N12 run on AgKRbAs (P21/m) finished: electron effective mass m* = 0.25 m₀
r2SCAN run on Be4Te3Se (Amm2) finished: formation energy per atom = -0.49 eV per atom
HSE06 run on TaTi2 (Cmcm) (remark: doubtful: the k-mesh, or the interpolation on it, may be too coarse) finished: mean density of states in a window of roughly ±0.2 eV centred on EF = 0.861 states/eV per atom
r2SCAN run on Rb2LaScS4 (P2/m) finished: average of the 6 shortest interatomic distances from the La site = 2.873 Å
rSCAN run on V4TaCN4 (P3m1) finished: mean density of states in a window of roughly ±0.2 eV centred on EF = 0.402 states/eV per atom
r2SCAN+D3(BJ)-ATM run on RhScTe (F-43m) finished: average volume per atom = 20.4 Å³ per atom
AM05 run on vanadium-gallium (Pm-3n), on the lattice of Nb3Ga finished: net magnetization = 0.48 μB per atom
PET-OMat-S (machine-learned potential) run on HfZrVN3 (P63mc) finished: C44 = 78.82 GPa, Poisson's ratio from the Hill-averaged bulk and shear moduli = 0.308, longitudinal wave velocity of the polycrystalline aggregate = 6.742 km s⁻¹, vt (polycrystal) = 3.551 km s⁻¹, Debye temperature (elastic) = 534.8 K